{"formula": "the Σ99 (557)[1-10] symmetric tilt grain boundary in rock-salt TiN", "xc": "r2SCAN", "radius of the largest interstitial hole, to the nearest nucleus [Å]": 1.96}
{"formula": "gas-phase dissociative ionization e⁻ + TaCl4(SMe) → TaCl3(SMe)⁺ + Cl + 2 e⁻", "xc": "r²SCAN-D4//ωB97X-D3(BJ)", "remark": "not checked against measurements", "thermochemical threshold energy at 0 K [eV]": 10.57}
{"formula": "Al–O bond rupture by aqueous HCl attack on aluminum silicate modeled as the [Al(OH)3–OSi(OH)3]⁻ cluster", "case": "route starting with metal binding of the new group, in 1 M pre-associated etchant with 3 extra explicit solvent waters", "xc": "r²SCAN-D4/SMD//B3LYP-D4", "remark": "this method missed its lab check; includes the metal's uptake of water; the metal may hold too few waters; forms with a further bridge, which can be much lower, were left out", "Gibbs energy of the reactant complex relative to the separated reactants (25 °C) [kJ/mol]": -38.2, "Gibbs energy of the first transition state relative to the separated reactants (Al-Cl forms and H transfer, 25 °C) [kJ/mol]": 8.9, "Gibbs energy of the intermediate relative to the separated reactants (with the bond whole and a new group other than water on the metal, 25 °C) [kJ/mol]": 2.4, "Gibbs energy of the second transition state relative to the separated reactants (Al-O breaks, 25 °C) [kJ/mol]": 14.9, "Gibbs energy of the product complex relative to the separated reactants (25 °C) [kJ/mol]": -3.8}
{"formula": "α-cristobalite SiO2(101) with 4.9 Q3 silanols (single Si-OH) per nm²", "case": "reaction O-HfCl3* + HCOOH → O-HfCl2(O2CH)* + HCl (co-reactant's ligand exchange; following O-H* + HfCl4 → O-HfCl3* + HCl; the grafted Hf is bonded to one O and one OH of the surface), surface cell area 1.63 nm²", "xc": "RPBE//r²SCAN+rVV10", "remark": "r2SCAN+rVV10 missed its lab check on barriers; the saddle may be that of another motion", "activation barrier (from the adsorbed state) [eV]": 0.66, "transition-state energy (relative to the separated reactants) [eV]": 0.34, "reverse barrier (from the adsorbed products) [eV]": 0.07, "overall barrier (largest rise from any state to a later one, desorption included) [eV]": 0.66}
{"formula": "gas-phase dissociative electron attachment e⁻ + Sn(OtBu)4 → Sn(OtBu)3 + OtBu⁻", "xc": "r²SCAN-D4//ωB97X-D3(BJ)", "remark": "not checked against measurements", "thermochemical threshold energy at 0 K [eV]": 1.34}
{"formula": "aqueous conversion of [CeF(H2O)7]³⁺ (square antiprismatic, singlet) to [CeF(H2O)8]³⁺ (tricapped trigonal prismatic, singlet)", "case": "balancing H2O in the liquid state", "xc": "LC-ωPBE-D3(BJ)/SMD//B3LYP-D4 with no outer waters", "remark": "not checked against measurements", "standard Gibbs energy change at 25 °C [kJ/mol]": 11.0}
{"formula": "gas-phase dissociative ionization e⁻ + BMe2Br → BMe2⁺ + Br + 2 e⁻", "xc": "B2GP-PLYP-D3(BJ)//ωB97X-D3(BJ)", "remark": "not checked against measurements", "thermochemical threshold energy at 0 K [eV]": 10.50}
{"formula": "clean Pt(111) surface", "case": "(dimethylamino)trimethylsilane adsorbed, 1.07 nm² surface unit cell", "xc": "transition-state theory on optB88-vdW//r²SCAN+rVV10", "remark": "not checked against measurements; its electronic state is in doubt", "Arrhenius activation energy of molecular desorption (250 °C) [eV]": 1.24, "log10 of the rate constant of molecular desorption in s⁻¹ (150 °C)": 3.8, "log10 of the rate constant of molecular desorption in s⁻¹ (250 °C)": 6.7, "log10 of the rate constant of molecular desorption in s⁻¹ (350 °C)": 8.6, "log10 of the rate constant of molecular desorption in s⁻¹ (450 °C)": 9.9}
{"formula": "Ta", "sg": "Im-3m", "case": "surface step with line direction [001] on the (110) plane, 10-fold coordinated Ta atom (neighbors within 3.41 Å) on the stepped (210) surface with 7.0 Å wide terraces and unreconstructed single-layer steps", "xc": "PBEsol", "outward displacement from the bulk site (normal to the vicinal surface) [Å]": -0.04, "mean change in its bond lengths from the bulk [%]": -1.4, "centre of its occupied d states (relative to the Fermi level) [eV]": -1.63}
{"formula": "gas-phase reaction Rh(allyl)(cod) → Rh(allyl) + cod", "case": "cod: 1,5-cyclooctadiene", "xc": "PBE0-D3(BJ)", "shortest Rh-C distance to the leaving ligand in the reactant [Å]": 2.136, "longest Rh-C distance to the leaving ligand in the reactant [Å]": 2.157, "total Wiberg-Mayer bond order to the leaving ligand": 1.74, "Bader charge on the leaving ligand in the reactant [e]": -0.14, "electronic dissociation energy to unrelaxed fragments [kJ/mol]": 402}
{"formula": "gas-phase reaction Zn(NMe2)(OiPr) → Zn(NMe2) + OiPr", "xc": "a collision-limit estimate on r²SCAN-D4//PBE0-D3(BJ)", "remark": "not checked against measurements", "log10 of an upper bound on the high-pressure rate constant in s⁻¹ (200 °C)": -18.7, "log10 of an upper bound on the high-pressure rate constant in s⁻¹ (300 °C)": -12.0, "log10 of an upper bound on the high-pressure rate constant in s⁻¹ (400 °C)": -7.3}
{"formula": "adsorbed ruthenium cluster of 4 atoms on clean monoclinic HfO2(-111)", "case": "unreacted on the surface", "xc": "HSE06+D3(BJ)//r²SCAN+rVV10", "remark": "the same calculation in r2SCAN+rVV10 missed its lab check; the program warned about an electronic state", "energy of the heaped or upright form less the flat-lying form [eV]": 0.39}
{"formula": "underdense amorphous InGaZnO4 of density 5.24 g/cm³", "case": "O atom (of a hydroxyl; neighbours Ga at 1.84 Å (which has 4 O), Zn at 2.00 Å (4 O); H at 0.982 Å; 0.98 Å from the defect) at interstitial H (charge +1; as a hydroxyl; nearest metals Ga at 2.3 Å, Zn at 2.6 Å, Zn at 2.8 Å, Ga at 3.3 Å and In at 3.5 Å), spectral broadening 1 eV, measured ZnO peak used as the energy calibration standard", "xc": "r²SCAN with half a core hole", "remark": "not checked against measurements; a learned potential made the glass", "peak cross-section of the O K-edge absorption (the only peak) [Mb]": 1.34}
{"formula": "solid Al(C14H28NSi3)(Et)2 (C14H28NSi3 has SMILES C[Si](C)(C)[C-]([Si](C)(C)C)[Si](C)(C)c1ccccn1)", "case": "molecular crystal, SG P-1, 2 f.u./primitive cell", "xc": "rev-vdW-DF2", "remark": "this method missed its lab check on differences between like compounds; this functional's sublimation energies depend on the pseudopotentials", "static sublimation energy (no vibrations) [kJ/mol]": 138.2, "sublimation enthalpy at 298 K (estimated as the static energy minus 2RT) [kJ/mol]": 133.3, "energy to separate the crystal into unrelaxed molecules [kJ/mol]": 143.2, "energy change of a free molecule on relaxing from its shape in the crystal [kJ/mol]": -5.0}
{"formula": "tetragonal P42/nmc HfO2 co-doped with Sc on 3.12% of cation sites and F on 1.56% of anion sites", "case": "stress-free, Hf31ScO63F SQS supercell, one configuration", "xc": "LDA", "remark": "not checked against measurements", "shortest edge of the pseudocubic cell [Å]": 5.005, "middle edge of the pseudocubic cell [Å]": 5.005, "longest edge of the pseudocubic cell [Å]": 5.102}
{"formula": "non-crystalline Ga2O3", "case": "O atom (bonded to 4 Ga; 2.79 Å from the defect) at an O vacancy holding two H (charge 0; as two H on metals; the missing O was bonded to 3 Ga; nearest metals Ga at 1.6 Å, Ga at 1.8 Å, Ga at 2.7 Å, Ga at 2.8 Å and Ga at 3.4 Å)", "xc": "r2SCAN", "remark": "such values missed their lab check; a learned potential made the glass", "quadrupole coupling C_Q of ¹⁷O [MHz]": 2.43, "field-gradient asymmetry η": 0.46}